Simulation summary

With r2SCAN+SOC, we obtain for Ta2N [P-31m] (-1.2% uniaxial strain along [1-100]) an electronic density of states near the Fermi level (within about 0.2 eV) of 0.333 states/eV per atom, an energy difference ΔE with respect to the unstrained lattice of 2.133 meV/atom and a uniaxial stress σ (positive in tension) of -4.338 GPa. With r2SCAN+SOC, we obtain for Hf6MoCu [Pmmm] (with the lattice vectors of Ti6MoCu) an electronic density of states near the Fermi level (within about 0.2 eV) of 0.789 states/eV per atom. With EV93, we obtain for PtFe5 [C2/m] (no spin) an electronic density of states near the Fermi level (within about 0.2 eV) of 1.556 states/eV per atom. Calculations on InFeIr2 [Fm-3m] (with the lattice vectors of MgFeIr2) with PBEsol+SOC yield an electronic density of states near the Fermi level (within about 0.2 eV) of 0.843 states/eV per atom, a largest local magnetic moment (spin contribution) of 3.017 μB and a largest magnitude of the atomic orbital moment μ_L of 0.064 μB. With AM05, we obtain for Zr6SiAs2 [P-62m] an electronic density of states near the Fermi level (within about 0.2 eV) of 0.364 states/eV per atom. With vdW-DF-cx, we obtain for BaMgAg2Al [I-4m2] an electronic density of states near the Fermi level (within about 0.2 eV) of 0.550 states/eV per atom. With GGA-PBEsol, we obtain for FePd4Ni4 [I4/mmm] an electronic density of states near the Fermi level (within about 0.2 eV) of 1.023 states/eV per atom, a spin polarization near the Fermi level of -67.87 % and a largest local magnetic moment (spin contribution) of 3.084 μB. Calculations on Nb5WCo4 [P4/mmm] (+0.75% [001] uniaxial strain) with HSE yield an electronic density of states near the Fermi level (within about 0.2 eV) of 0.679 states/eV per atom, an energy difference ΔE with respect to the unstrained lattice of 0.908 meV/atom and a uniaxial stress σ (positive in tension) of 2.532 GPa.